Calculated properties

At the r2SCAN meta-GGA level, Hᵢ diffusion in tetragonal Ta₄N₃ [No. 139] (highest saddle point for diffusion in the (001) plane, H coordinated by 2 Ta and 1 N) shows a Bader charge of H of -0.41 e and a Bader volume of H of 3.4 Å³.
According to PBE0-D3(BJ)/SMD//B3LYP-D4 with 12 explicit outer waters, the aqueous reduction reaction [WOF₅(OH)]²⁻ + e⁻ ⟶ [WOF₅(OH)]³⁻ (remark: the method's mean absolute error on like measurements is 0.19 V) has a standard reduction potential vs SHE of -1.14 V.